[r2SCAN] alpha-aluminum oxide [No. 167], Si_Al–C_O, charge state -3 (remark: such values missed their lab check, which had only other elements): Al 2p initial-state CLS (binding-energy scale, perfect-crystal reference) of one atom at a distance of 2.4 Å from the defect centre = -2.31 eV, Al 2p initial-state CLS (binding-energy scale, perfect-crystal reference) of one atom at a distance of 2.5 Å from the defect centre = -2.06 eV, Al 2p initial-state CLS (binding-energy scale, perfect-crystal reference) of one atom at a distance of 2.7 Å from the defect centre = -1.97 eV, Al 2p initial-state CLS (binding-energy scale, perfect-crystal reference) of one atom at a distance of 3.0 Å from the defect centre = -1.38 eV, Al 2p initial-state CLS (binding-energy scale, perfect-crystal reference) of one atom at a distance of 3.2 Å from the defect centre = -1.73 eV